Simulation summary

| crystal | symmetry | case | theory | result | measured |
|---|---|---|---|---|---|
| Sc2SnSbTe2 | P-4m2, No. 115 | (110) surface | r2SCAN+rVV10 | surface energy 0.6 J m-2 | - |
| LiGaO2 | P212121, No. 19 | - | r²SCAN | crystal density 4.16 g cm⁻³; energy above the convex hull of competing phases 9 meV atom⁻¹; cohesive energy E_c 4.73 eV atom⁻¹ | LiGaO2 (orthorhombic, class 2mm, Pna21): density = 4.19 g/cm³ |
| TlInF6 | R-3, No. 148 | - | HSE06 with spin-orbit coupling where it matters | effective mass of electrons 0.53 mₑ | - |
| NaSc2ZrO2N2 | R-3m | - | PBEsol | shear modulus 105 GPa; E-modulus 257 GPa | - |
| Be16BC7 | Fm-3m, No. 225 | - | r²SCAN | bulk modulus K 198 GPa | - |
| BeInAlSiAs4 | I-4, No. 82 | - | r2SCAN+rVV10 | V/N 22 A^3/atom | - |
| MgAlSbTe | R3m, No. 160 | - | HSE06 | calculated bandgap 2.1 eV | - |
| Sc5ZrN6 | C2/m, No. 12 | - | r²SCAN | bulk modulus K 222 GPa | - |